Simulation summary

Sr2PbO4-type Cd₂SnO₄ by r2SCAN → G-modulus 53 GPa, tensile modulus 142 GPa
MnFe3Al4 (I4/mmm) by r2SCAN → G-modulus 57 GPa, tensile modulus 148 GPa
ScHBr₂ (Immm) by r2SCAN → G-modulus 11 GPa, tensile modulus 27 GPa
Ti₃TaN (Pm3̄m) by r2SCAN → G-modulus 96 GPa, tensile modulus 247 GPa
Pd (Fm-3m) by r2SCAN → G-modulus 58 GPa, tensile modulus 157 GPa [expt.: shear modulus 43.44 GPa (fcc (A1)), Young's modulus 123 GPa (fcc)]
Y₃Au (Pnma) by r2SCAN → G-modulus 21 GPa, tensile modulus 56 GPa
Sc₂GeTe₄ (C2/m) by r2SCAN → G-modulus 27 GPa, tensile modulus 65 GPa
ZrTa₂B₆ (P6/mmm) by r2SCAN → G-modulus 221 GPa, tensile modulus 529 GPa